[G0W0@ωB97X-D3(BJ)//ωB97X-D3(BJ)] gaseous Si(NMe2), name: (dimethylamido)silicon (remark: not checked against measurements): EB of occupied level 1 (numbered from the HOMO, degenerate levels grouped) = 6.7 eV, EB of occupied level 2 (numbered from the HOMO, degenerate levels grouped) = 9.7 eV, EB of occupied level 3 (numbered from the HOMO, degenerate levels grouped) = 10.1 eV, EB of occupied level 4 (numbered from the HOMO, degenerate levels grouped) = 10.8 eV, EB of occupied level 5 (numbered from the HOMO, degenerate levels grouped) = 13.5 eV, EB of occupied level 6 (numbered from the HOMO, degenerate levels grouped) = 14.0 eV
[ωB97X-D3(BJ)] gaseous Mo(NHSiH2NHSiH2N(CH3)2)(N(CH3)2)3: magnitude of the dipole moment = 1.09 D
[HSE06 on r2SCAN geometries] amorphous 3:2:1 indium-gallium-zinc oxide, O atom (bonded to 1 In, 2 Ga and 1 Zn at 1.85 to 2.25 Å), defect-free, quenched sample 4 (remark: such values missed their lab check; a learned potential made the glass): ¹⁷O quadrupolar coupling constant C_Q = -2.60 MHz
[HSE06 on r2SCAN geometries] amorphous Ga-Zn-O with Ga:Zn = 5:1, O atom (bonded to 3 Ga; 3.86 Å from the defect) at an O vacancy (charge 0; the missing O was bonded to 3 Ga; nearest metals Ga at 1.4 Å, Ga at 1.6 Å, Ga at 2.0 Å, Ga at 2.8 Å and Zn at 3.1 Å) (remark: such values missed their lab check; a learned potential made the glass): ¹⁷O quadrupolar coupling constant C_Q = 5.72 MHz
[r2SCAN+rVV10] short-circuited metal-insulator-metal stack (metal: Al(111), insulator: wurtzite AlN(0001)), 8 cation planes thick, fcc Al strained to fit the film, abrupt single-domain model, polarized from bottom to top, with one N vacancy in the layer of cation plane 3 from the bottom, one per 58 Å², neutral cell, planes counted from the interface that the polarization points away from (remark: not checked against measurements; an electrode reconstructed): defect-induced band shift in cation layer 1 with respect to the Fermi level = -0.50 eV, defect-induced band shift in cation layer 2 with respect to the Fermi level = -0.71 eV, defect-induced band shift in cation layer 3 with respect to the Fermi level = -1.00 eV, defect-induced band shift in cation layer 4 with respect to the Fermi level = -0.68 eV, defect-induced band shift in cation layer 5 with respect to the Fermi level = -0.51 eV, defect-induced band shift in cation layer 6 with respect to the Fermi level = -0.35 eV
[r2SCAN] H_O (one H on an O site) in amorphous In-Si-Zn oxide with In:Si:Zn = 3:1:2, charge +1, with H bonded to In at 1.83 Å, In at 1.87 Å, and 2.33 Å from the nearest O (remark: a learned potential made the glass; this method's wavenumbers just missed their lab check): largest harmonic wavenumber of the hydrogen vibrations = 1555 1/cm, Bader atomic charge of H = -0.39 e
[RPBE//rev-vdW-DF2] reaction Si2H6* → 2 SiH3* on Ni-terminated δ-Ni2Si(100) (axes b < a < c) precovered with 2.9 PF3 per nm², 1.05 nm² cell (remark: the layer rearranges into a higher form than its reference, and a lower one may exist; it may split as it lands; the barrier may be too high, as the path starts above the reactants' lowest state; the saddle has no imaginary mode on a rigid slab; the barrier may be too low, as DFT didn't follow the whole path; an earlier saddle may be higher): Ea from the adsorbed reactant = 1.00 eV
[DD-r2SCAN + one-dimensional multiphonon theory with HSE06 coupling] AlN, arsenic dopant on an aluminum site, net spin 0 μB at charge 0 and 1 μB at charge -1 (remark: one charge is never the lowest (negative U); the carrier changes its orbital on the way; from an extrapolated curve; depends on where the coupling is taken; such values missed their lab check badly, and real capture can be far faster): electron-capture cross section of the 0 charge state at room temperature, direct multiphonon process = 8.6e-15 cm²
[r2SCAN] amorphous 1:3:2 indium-gallium-zinc oxide, In atom (bonded to 6 O at 2.07 to 2.34 Å), defect-free, quenched sample 6 (remark: such values missed their lab check, which had only other elements; a learned potential made the glass): QCC C_Q for In-115 = 177 MHz, ηQ = 0.84
[r2SCAN] 4H-SiC (P63mc, hexagonal), pair made of an oxygen dopant on a carbon site and hydrogen at an interstitial site, on the quasi-cubic site of C, net spin 0 μB at charge +1 and 1 μB at charge 0, in a metastable form at charge +1 (remark: such values missed their lab check): reorganization energy in charge state +1, from the optimized geometry of charge state 0 = 0.40 eV, HR factor, q = +1, starting at the q = 0 geometry = 8.2, effective phonon energy at charge +1, +1/0 configuration coordinate = 42 meV, effective phonon energy at charge 0, +1/0 configuration coordinate = 42 meV, 0 K emission peak width (FWHM) for capture of a VBM hole by the 0 charge state = 0.37 eV
[r2SCAN] amorphous 5:1:6 indium-gallium-zinc oxide, O atom (bonded to 2 In and 3 Zn; 2.72 Å from the defect) at an O vacancy holding two H (charge +2; as one H on metal and a hydroxyl; the missing O was bonded to 1 In and 2 Zn; nearest metals Zn at 1.9 Å, Zn at 2.0 Å, In at 2.2 Å, Zn at 2.7 Å and Zn at 3.1 Å) (remark: not checked against measurements; a learned potential made the glass; without the cell's charged background, about 0.2 eV higher per unit of positive charge; with the core hole its sign may differ): initial-state oxygen 1s core-electron binding energy minus its mean value in the film without defects = 0.18 eV, initial-state oxygen 1s core-electron binding energy minus that of the same atom without the defect = 0.11 eV
[ωB97M-V/SMD//B3LYP-D4 with 12 explicit outer waters] reaction [Zr(C6H6O7)(H2O)5]²⁺ ⇌ [Zr(C6H5O7)(H2O)5]⁺ + H⁺ in aqueous solution, ligand, in any protonation state: citrate (remark: this method missed its lab check; the method's mean absolute error on like measurements is 1.6 log units): −log₁₀ Ka (T = 25 °C) = -1.5, standard Gibbs free energy change for the reaction at 25 °C = -8.8 kJ mol⁻¹
[r2SCAN with a full core hole] amorphous In-Ga-O with In:Ga = 2:1, O atom (of a hydroxyl; neighbours Ga at 1.92 Å (which has 4 O), Ga at 2.17 Å (5 O), In at 2.37 Å (6 O); H at 0.994 Å; 0.99 Å from the defect) at interstitial H (charge +1; as a hydroxyl; nearest metals Ga at 2.2 Å, Ga at 2.5 Å, In at 2.7 Å, In at 2.8 Å and Ga at 2.8 Å) (remark: such values missed their lab check; a learned potential made the glass): O K-edge XAS onset shift vs. the same atom in the defect-free structure = 1.71 eV, E_centroid(with defect) − E_centroid(without defect) for the same atom's O K-edge absorption = 0.74 eV
[ωB97X-D3(BJ)] gaseous Ge(Me-amd)2, name: bis(N,N'-dimethylacetamidinato)germanium: Hirshfeld partial charge on germanium = 0.21 e, Hirshfeld charge on each N,N'-dimethylacetamidinato ligand = -0.10 e
[r2SCAN on r2SCAN+rVV10 geometries] bare Ir(111), surface Ir atom (bonded to 9 Ir, and to Cl of the adsorbate; 0.1 Å above the adsorbate-free surface's top heavy atom; one of 2 alike) beside intact adsorbed NbCl5, coverage 0.98 per nm²: Ir Bader charge (ground state) = 0.10 e, Ir Bader charge (core-hole state, incl. hole charge) = -0.07 e
[RPBE//rev-vdW-DF2] the reaction SiBr2CH3* → SiBrCH3* + Br* on W(110) (remark: further bonds break past the saddle; the top lies below the separated reactants or products): Ea from the adsorbed reactant = 0.03 eV
[rev-vdW-DF2] reaction Al(N(CH3)2)2(dmap)* → Al(N(CH3)2)(dmap)* + N(CH3)2* on Al-terminated NiAl(100), dmap: 1-dimethylamino-2-propoxide (remark: this method puts whole depositions too far uphill): ΔE_rxn (species adsorbed separately) = -0.51 eV
[G0W0@ωB97X-D3(BJ)//ωB97X-D3(BJ)] gaseous AlMe2Ph, name: dimethyl(phenyl)aluminium (remark: not checked against measurements): EB of occupied level 2 (numbered from the HOMO, degenerate levels grouped) = 9.8 eV, EB of occupied level 3 (numbered from the HOMO, degenerate levels grouped) = 10.2 eV, EB of occupied level 4 (numbered from the HOMO, degenerate levels grouped) = 12.0 eV, EB of occupied level 5 (numbered from the HOMO, degenerate levels grouped) = 12.4 eV, EB of occupied level 6 (numbered from the HOMO, degenerate levels grouped) = 12.5 eV, EB of occupied level 7 (numbered from the HOMO, degenerate levels grouped) = 13.7 eV
[harmonic transition-state theory on RPBE//rev-vdW-DF2] the reaction Al(CH3)2Cl* → Al(CH3)2* + Cl* on Al-terminated γ-TiAl(110) precovered with 17.5 Al per nm², 1.37 nm² cell (remark: an adsorbed state may be short-lived; may be too fast, as any rise to the separated fragments isn't counted): log10(kf/s⁻¹) at 200 °C = 10.6, log10(kf/s⁻¹) at 300 °C = 11.1, log10(kf/s⁻¹) at 400 °C = 11.5
[HSE06 + transition-state theory with r2SCAN prefactors] hydrogen interstitial defect in a-Sn-Zn-O, Sn/Zn = 1/2, mean over sites (remark: a learned potential made the glass; not checked against measurements; leaves out hops that are too fast for the theory, which lowers the mean): log10 proton-transfer rate constant (s⁻¹) at 100 °C, O–H···O → O···H–O, lowest-barrier hop, q = +1 = 5.6, log10 proton-transfer rate constant (s⁻¹) at 250 °C, O–H···O → O···H–O, lowest-barrier hop, q = +1 = 7.8, log10 proton-transfer rate constant (s⁻¹) at 400 °C, O–H···O → O···H–O, lowest-barrier hop, q = +1 = 8.8
[CCSD(T)//ωB97X-D3(BJ)] ligand-exchange pathway from SnH3(CH3) + SiH4 to SnH4 + SiH3CH3 in the gas phase (remark: not checked against measurements; its basis overbinds saddles with such heavy atoms, so the barrier is probably too low): enthalpic barrier at 298 K from infinitely separated reactants along the singlet reaction path = 273.9 kJ mol⁻¹
[PBEsol on r2SCAN+rVV10 geometries] missing O atom at the (010) 180° domain wall of ferroelectric orthorhombic HfO2 (space group Pca2₁), with the tetragonal pattern kept and the polar layers in register, at +1% biaxial strain across the polar axis, charge +2, defect at (0.25, 0.75, 0.25) of the non-polar parent's cell, 3-fold O site, one defect per 53 Å² of wall, wall moving with oxygen staying in its cation tetrahedron (remark: not checked against measurements; the wall slides freely from some places; uncorrected for its images' field, which can attract the wall): Ea for domain-wall motion past the defect (overall, easy direction) = 0.804 eV, overall energy barrier for the domain wall to pass the defect, harder direction = 0.823 eV
[ωB97M-V/SMD//B3LYP-D4] the aqueous cleavage of the Si-O bond of SiF3-OTi(OH)3 (a cluster model of a silicate of Ti) by HF2⁻, 3 further explicit waters, etchant at 1 mol/L, associative path (remark: this method missed its lab check; includes the metal's uptake of water; the metal may hold too few waters; forms with a further bridge, which can be much lower, were left out): ΔG(separated reactants → reactant complex) at 25 °C = -1.5 kJ mol⁻¹, Gibbs free energy difference ΔG at 25 °C of transition state 1 (Si-F formation accompanied by H transfer) with respect to the sum of the isolated reactants = 18.1 kJ mol⁻¹, Gibbs energy change from the separated reactants to the first intermediate (adduct) at 25 °C = -31.1 kJ mol⁻¹, free energy of the second transition state (formation of the Si–F bond) relative to the isolated reactants at 25 °C = -2.9 kJ mol⁻¹, G(INT2, adduct) − G(separated reactants) at 25 °C = -61.8 kJ mol⁻¹, Gibbs free energy of TS3 (3 H transfers) relative to the separated reactants at 25 °C = 0.0 kJ mol⁻¹
[optB88-vdW//rev-vdW-DF2] the reaction Al(CH3CH(CH2)CH3)Cl2* → Al(CH3CH(CH2)CH3)Cl* + Cl* on Al-terminated Ni2Al3(10-11) (remark: the same calculation in rev-vdW-DF2 missed its lab check): Ea from the adsorbed reactant = 0.40 eV, apparent activation barrier, referenced to the gas-phase reactant = -2.23 eV
[r2SCAN] Al (Fm-3m, cubic), aluminum vacancy diffusion, self-diffusion: ΔV_rel (ground state) = -4.0 Å^3, relaxation volume at the saddle point = -0.3 Å^3
[ωB97M-V//ωB97X-D3(BJ)] ligand-exchange pathway from Sc(CH3)2Cl + Al(CH3)3 to Sc(CH3)3 + Al(CH3)2Cl in the gas phase (remark: not checked against measurements): heat of reaction ΔH at 298 K = 64.5 kJ mol⁻¹, molar Gibbs energy change on reaction at 100 °C and a pressure of 1 bar = 59.3 kJ mol⁻¹, molar Gibbs energy change on reaction at 200 °C and a pressure of 1 bar = 57.8 kJ mol⁻¹, molar Gibbs energy change on reaction at 300 °C and a pressure of 1 bar = 56.2 kJ mol⁻¹, molar Gibbs energy change on reaction at 400 °C and a pressure of 1 bar = 54.5 kJ mol⁻¹
[r2SCAN+rVV10] ZrO2:(Zn,Mo) in the polar Pca2₁ phase, on 6.25% and 6.25% of cation sites respectively, stress-free, one quasi-random Zr28Zn2Mo2O64 cell: mass density ρ = 6.021 g cm⁻³, effective polar optical phonon frequency = 290 1/cm
[RPBE//rev-vdW-DF2] reaction 1/2 [CoCl2]2(g) + SiH4(g) → Co(s) + SiCl2(g) + 2 H2(g) (remark: this method missed its lab check, putting depositions too far uphill): reaction energy (electronic) = -0.48 eV, free energy change of the reaction at 200 °C, 1 bar of each gas = -1.35 eV, free energy change of the reaction at 300 °C, 1 bar of each gas = -1.51 eV, free energy change of the reaction at 400 °C, 1 bar of each gas = -1.67 eV
[r2SCAN] TaN (P-62m, hexagonal), tin diffusion by exchange with a vacancy, on Ta's site, paired with a vacancy of Ta, rich limits set by the pure elements or spontaneous vacancies, ignoring other compounds (remark: this method missed its lab check; may not be converged with the cell's size; diffusion in real samples may be far faster): activation energy of diffusion with equilibrium vacancies, Ta-rich = 7.64 eV, activation energy of diffusion with equilibrium vacancies, N-rich = 4.94 eV
[DD-PBE0 on HSE06 geometries] wurtzite GaN (P63mc), Ge on Ga's site next to Li on Ga's site, charge 0, spin 1/2, about Cs symmetry: total spin population on the Ga atoms = -0.01 electrons, total spin population on the Ge atoms = 0.00 electrons, total spin population on the Li atoms = 0.02 electrons, total spin population on the N atoms = 0.99 electrons
[PBEsol on HSE06 geometries] sapphire (Al2O3), pair made of a gallium dopant on an aluminum site and a lanthanum dopant on an aluminum site, charge +2, spin 1, about C1 symmetry, nucleus: La with 10 O at 2.14 to 3.01 Å, part of the defect, 4.19 Å from the atom with the most spin: spin density integrated over the atom's Voronoi cell = 0.061 electrons
[ωB97X-D3(BJ)] the gas-phase protolysis W(OH)Cl4 + H2O → W(OH)2Cl3 + HCl: S(products) − S(reactants) at 298 K and 1 bar = -6.9 J/(mol K), zero-point energy correction to the reaction enthalpy = -5.8 kJ mol⁻¹